First-principles data

Q: What does scalar-relativistic ωB97M-V give for the P + Y system (two neutral atoms in free space) (zero of energy at infinitely separated atoms, lowest electronic state obtained) (remark: not checked against measurements)?
A: The interaction energy (1.1 Å apart) is 76.67 eV, the interaction energy (1.2 Å apart) is 49.68 eV, the interaction energy (1.3 Å apart) is 31.86 eV, the interaction energy (1.4 Å apart) is 20.40 eV, the interaction energy (1.5 Å apart) is 12.96 eV and the interaction energy (1.6 Å apart) is 7.735 eV.

Task: estimate the scalar-relativistic CCSD(T) result for the Ti + Os system (two neutral atoms in free space) (zero of energy at infinitely separated atoms, lowest electronic state obtained) (remark: not checked against measurements; lacks spin-orbit coupling, which matters here).
Answer: interaction energy (1.6 Å apart) -1.817 eV and interaction energy (1.8 Å apart) -4.721 eV

Task: estimate the scalar-relativistic ωB97M-V result for an isolated pair of neutral Tc and La atoms (lowest electronic state found, relative to the separate atoms) (remark: not checked against measurements).
Answer: interaction energy (0.8 Å apart) 648.2 eV, interaction energy (0.9 Å apart) 408.0 eV, interaction energy (1 Å apart) 254.9 eV, interaction energy (1.1 Å apart) 157.2 eV, interaction energy (1.2 Å apart) 95.53 eV and interaction energy (1.3 Å apart) 56.95 eV

Q: What does scalar-relativistic PBE0 give for an isolated pair of neutral F and Si atoms (lowest electronic state found, relative to the separate atoms) (remark: not checked against measurements)?
A: The interaction energy (0.8 Å apart) is 73.41 eV, the interaction energy (0.9 Å apart) is 38.24 eV, the interaction energy (1 Å apart) is 18.01 eV, the interaction energy (1.1 Å apart) is 6.548 eV, the interaction energy (1.2 Å apart) is 0.164 eV and the interaction energy (1.3 Å apart) is -3.284 eV.

Q: What does scalar-relativistic MP2 give for an isolated pair of neutral F and Mn atoms (lowest electronic state found, relative to the separate atoms) (remark: not checked against measurements)?
A: The interaction energy (0.4 Å apart) is 932.6 eV, the interaction energy (0.45 Å apart) is 652.3 eV, the interaction energy (0.5 Å apart) is 459.6 eV, the interaction energy (0.6 Å apart) is 238.9 eV, the interaction energy (0.7 Å apart) is 133.0 eV and the interaction energy (0.8 Å apart) is 78.81 eV.

Q: What does scalar-relativistic MP2 give for the Ca + Cu system (two neutral atoms in free space) (zero of energy at infinitely separated atoms, lowest electronic state obtained) (remark: not checked against measurements)?
A: The interaction energy (0.25 Å apart) is 6610.8 eV, the interaction energy (0.3 Å apart) is 4244.2 eV, the interaction energy (0.35 Å apart) is 2866.1 eV, the interaction energy (0.4 Å apart) is 2029.8 eV, the interaction energy (0.45 Å apart) is 1486.4 eV and the interaction energy (0.5 Å apart) is 1084.7 eV.

Task: estimate the scalar-relativistic CCSD(T) result for the In + Pt system (two neutral atoms in free space) (zero of energy at infinitely separated atoms, lowest electronic state obtained) (remark: not checked against measurements; lacks spin-orbit coupling, which matters here).
Answer: interaction energy (1.1 Å apart) 197.1 eV, interaction energy (1.2 Å apart) 127.6 eV, interaction energy (1.3 Å apart) 82.68 eV, interaction energy (1.4 Å apart) 52.63 eV, interaction energy (1.5 Å apart) 32.64 eV and interaction energy (1.6 Å apart) 19.54 eV

Q: What does scalar-relativistic ωB97M-V give for the Li + Re system (two neutral atoms in free space) (zero of energy at infinitely separated atoms, lowest electronic state obtained) (remark: not checked against measurements; lacks spin-orbit coupling, which matters here)?
A: The interaction energy (1.3 Å apart) is 8.312 eV, the interaction energy (1.4 Å apart) is 6.045 eV, the interaction energy (1.5 Å apart) is 4.628 eV, the interaction energy (1.6 Å apart) is 3.185 eV, the interaction energy (1.8 Å apart) is 1.313 eV and the interaction energy (2 Å apart) is 0.309 eV.

Q: What does scalar-relativistic Hartree-Fock give for the Ge + Lu system (two neutral atoms in free space) (zero of energy at infinitely separated atoms, lowest electronic state obtained) (remark: not checked against measurements)?
A: The interaction energy (0.8 Å apart) is 458.1 eV, the interaction energy (0.9 Å apart) is 280.1 eV, the interaction energy (1 Å apart) is 177.2 eV, the interaction energy (1.1 Å apart) is 113.8 eV, the interaction energy (1.2 Å apart) is 73.79 eV and the interaction energy (1.3 Å apart) is 48.31 eV.

Task: estimate the scalar-relativistic CCSD(T) result for the Sc + Sr system (two neutral atoms in free space) (zero of energy at infinitely separated atoms, lowest electronic state obtained) (remark: not checked against measurements; less sure, as one determinant describes the pair poorly).
Answer: interaction energy (2 Å apart) 4.720 eV, interaction energy (2.2 Å apart) 2.968 eV, interaction energy (2.4 Å apart) 2.100 eV and interaction energy (2.8 Å apart) 0.714 eV

Q: What does scalar-relativistic MP2 give for an isolated pair of neutral H and Se atoms (lowest electronic state found, relative to the separate atoms) (remark: not checked against measurements)?
A: The interaction energy (0.6 Å apart) is 47.17 eV, the interaction energy (0.7 Å apart) is 26.91 eV, the interaction energy (0.8 Å apart) is 14.47 eV, the interaction energy (0.9 Å apart) is 6.835 eV, the interaction energy (1 Å apart) is 2.210 eV and the interaction energy (1.1 Å apart) is -0.526 eV.

Task: estimate the scalar-relativistic CCSD(T) result for the C + Tl system (two neutral atoms in free space) (zero of energy at infinitely separated atoms, lowest electronic state obtained) (remark: not checked against measurements; lacks spin-orbit coupling, which matters here).
Answer: interaction energy (0.8 Å apart) 154.0 eV, interaction energy (0.9 Å apart) 94.51 eV, interaction energy (1 Å apart) 59.08 eV, interaction energy (1.1 Å apart) 37.13 eV, interaction energy (1.2 Å apart) 23.12 eV and interaction energy (1.3 Å apart) 14.05 eV

Q: What does scalar-relativistic LDA give for the Br + Ba system (two neutral atoms in free space) (zero of energy at infinitely separated atoms, lowest electronic state obtained) (remark: not checked against measurements)?
A: The interaction energy (0.3 Å apart) is 11246.4 eV, the interaction energy (0.35 Å apart) is 7655.4 eV, the interaction energy (0.4 Å apart) is 5253.8 eV, the interaction energy (0.45 Å apart) is 3719.6 eV, the interaction energy (0.5 Å apart) is 2731.5 eV and the interaction energy (0.6 Å apart) is 1579.8 eV.

Task: estimate the scalar-relativistic CCSD(T) result for the Fe + Mo system (two neutral atoms in free space) (zero of energy at infinitely separated atoms, lowest electronic state obtained) (remark: not checked against measurements).
Answer: interaction energy (0.3 Å apart) 7201.4 eV, interaction energy (0.35 Å apart) 4806.4 eV, interaction energy (0.4 Å apart) 3350.8 eV, interaction energy (0.45 Å apart) 2395.6 eV, interaction energy (0.5 Å apart) 1750.5 eV and interaction energy (0.6 Å apart) 981.4 eV

Q: What does scalar-relativistic PBE0 give for the Ga + Hf system (two neutral atoms in free space) (zero of energy at infinitely separated atoms, lowest electronic state obtained) (remark: not checked against measurements)?
A: The interaction energy (0.8 Å apart) is 443.0 eV and the interaction energy (0.9 Å apart) is 267.5 eV.

Task: estimate the scalar-relativistic LDA result for an isolated pair of neutral Cd and Te atoms (lowest electronic state found, relative to the separate atoms) (remark: not checked against measurements).
Answer: interaction energy (0.8 Å apart) 697.8 eV, interaction energy (0.9 Å apart) 444.7 eV, interaction energy (1 Å apart) 281.7 eV, interaction energy (1.1 Å apart) 178.0 eV, interaction energy (1.2 Å apart) 112.9 eV and interaction energy (1.3 Å apart) 72.04 eV